Calculated properties

* ZrRh$_{3}$(110)/KPrO$_{2}$(10$\bar{1}$4) junction: r2SCAN+rVV10 closest atomic contact across the interface 2.07 angstrom, interfacial dipole energy 2.77 eV
* vertical lead(II) oxide/tin monosulfide heterostructure of monolayers: r2SCAN+rVV10 binding energy between the layers 14.8 meV Å⁻², d$_{int}$ 3.57 angstrom, interface dipole potential step -0.224 eV
* Pb on InGaAs2(001): r2SCAN with HSE06 band edges (remark: this method failed a lab check: a barrier's change between two contacts on one III–V crystal; this method failed a lab check: a barrier's change between two nitrides or other such compounds on Si or Ge) Schottky barrier Φ$_{n}$ 0.122 eV, Schottky barrier Φ$_{p}$ 0.397 eV
* P42/nmc Zn3P2(101) on F-43m InP(111)A, fit 4: r2SCAN+rVV10 with HSE06 band edges valence band step from InP to Zn$_{3}$P$_{2}$ 0.351 eV, conduction band step from InP to Zn$_{3}$P$_{2}$ 0.140 eV